With DFT-HSE06, we obtain for O_i near the SiO₂/4H-SiC(112̄0) interface (0.0 Å into the amorphous SiO2 from interface 1, bonded to 3 Si at charge +2, bonded to 2 Si at charge -2) (remark: one site in one model; the defect moves or rebonds away from this site; this method missed its lab check) an A_iso(C1̄3) at the site of maximum spin density, q = -1 of 98.0 MHz.